Computed values

[r2SCAN+rVV10] Li₂VO₃(OH) (P2₁): magnetic moment per atom = 0.00 Bohr magnetons per atom
[DFT (r2SCAN)] TmLu₃Al₈ (R3m) (remark: 4f moments left out): magnetic moment per atom = 0.00 Bohr magnetons per atom
[r2SCAN+rVV10] FeB-type lanthanum monosilicide: magnetic moment per atom = 0.00 Bohr magnetons per atom
[DFT (r2SCAN)] Ti₆MnCu₄Cd₂ (I4/mmm) (remark: the magnetic order is undecided): magnetic moment per atom = 0.14 Bohr magnetons per atom
[DFT (r2SCAN)] VNi₄Cu₂Pb (I4̄m2): magnetic moment per atom = 0.00 Bohr magnetons per atom
[DFT (r2SCAN)] Y₇Th₂C₃N₃F₆ (P3m1): magnetic moment per atom = 0.00 Bohr magnetons per atom
[DFT (LDA)] La16Al7N12 (P-3m1): magnetic moment per atom = 0.00 Bohr magnetons per atom
[DFT (r2SCAN)] Ga4As2O9 (Cccm): magnetic moment per atom = 0.00 Bohr magnetons per atom
[DFT (r2SCAN)] Gd₃BiO₆ (R3̄m): magnetic moment per atom = 0.00 Bohr magnetons per atom
[hybrid DFT (HSE06)] Mg₂Zn₂Ta₂O₉ (P3̄c1): magnetic moment per atom = 0.00 Bohr magnetons per atom
[r2SCAN+rVV10] zinc orthogermanate (R3̄): magnetic moment per atom = 0.00 Bohr magnetons per atom
[r2SCANh] ordered ThMg₀.₅Zn₀.₅AsN (P4̄m2): magnetic moment per atom = 0.00 Bohr magnetons per atom
[DFT (r2SCAN)] Hf₅AgSn₃ (P6₃/mcm): magnetic moment per atom = 0.00 Bohr magnetons per atom
[hybrid DFT (HSE06)] La₂Gd₄O₉ (C2/m) (remark: the magnetic order is undecided): magnetic moment per atom = 0.00 Bohr magnetons per atom
[DFT (r2SCAN)] Ni₄VW₃O₁₆ (P1) (remark: the magnetic order is undecided): magnetic moment per atom = 0.29 Bohr magnetons per atom
[r2SCAN+U] K16CoMo7O32 (Pm) (remark: the magnetic order is undecided): magnetic moment per atom = 0.02 Bohr magnetons per atom
[hybrid DFT (HSE06)] gallium(III) phosphate (Pna2₁): magnetic moment per atom = 0.00 Bohr magnetons per atom
[DFT (r2SCAN)] Mo₂TcGe₃Si₃ (P2₁2₁2₁): magnetic moment per atom = 0.00 Bohr magnetons per atom
[DFT (r2SCAN)] ordered Hf₀.₄Zr₀.₂Ti₀.₄OsIrAl (P4mm): magnetic moment per atom = 0.00 Bohr magnetons per atom
[r2SCAN+rVV10] CdIn₄Sb₄S (R3m): magnetic moment per atom = 0.00 Bohr magnetons per atom
[hybrid DFT (HSE06)] Be₂Si₃CN₄ (P4̄m2): magnetic moment per atom = 0.00 Bohr magnetons per atom
[DFT (r2SCAN)] Ag₂ZnSiTe₄ (I4̄): magnetic moment per atom = 0.00 Bohr magnetons per atom
[DFT (r2SCAN)] La₃Ga₂CrO₉ (P2₁2₁2₁): magnetic moment per atom = 0.00 Bohr magnetons per atom
[DFT (r2SCAN)] PdAu3 (I4/mmm): magnetic moment per atom = 0.00 Bohr magnetons per atom
[HSE06+D3] Al2P2SeS7 (P-4): magnetic moment per atom = 0.00 Bohr magnetons per atom
[DFT-PBEsol] Ba₂In₅B₄N₄ (P6̄m2): magnetic moment per atom = 0.00 Bohr magnetons per atom
[r2SCAN+rVV10] ordered Pd₂In₀.₅Al₀.₅ (P4/nmm): magnetic moment per atom = 0.00 Bohr magnetons per atom
[DFT-PBEsol] Y3Ni2RhSb3 (Imm2): magnetic moment per atom = 0.00 Bohr magnetons per atom
[DFT (r2SCAN)] Lu₂Sc₄WN₈ (Imm2): magnetic moment per atom = 0.00 Bohr magnetons per atom
[DFT (r2SCAN)] Hf2Zr2NbC4N (R-3m): magnetic moment per atom = 0.00 Bohr magnetons per atom
[DFT (r2SCAN)] La₁₃Nd₆O₂₈ (R3̄m) (remark: 4f moments left out): magnetic moment per atom = 0.00 Bohr magnetons per atom
[revTPSS] PdIn3 (Cmcm): magnetic moment per atom = 0.00 Bohr magnetons per atom